| crystal | symmetry | case | method | remark | ballistic conductance [G₀] | ballistic conductance per cross-sectional area [×10¹⁵ S/m²] | ratio to the bulk's ballistic conductance per area | ratio to the bulk's conductivity (at the same constant relaxation time) |
|---|---|---|---|---|---|---|---|---|
| cubic triniobium aluminide (Nb$_3$Al) | Pm$\bar{3}$n, cubic | free-standing 0.42 nm diameter [100] nanowire, longitudinal transport at 300 K, one 4-atom AlNb$_3$ unit per period | PBEsol on rescaled r2SCAN geometries | not checked against measurements; gapped, so only thermal carriers conduct and the value is very unsure | 0.0011 | 0.0006 | 0.0007 | 0.0004 |